Calculations on C on N's site in wurtzite AlN (P63mc) (charge +5, C relaxed off the site, like an interstitial beside a vacancy) with r2SCAN yield a C displacement from the ideal lattice site of 1.94 Å.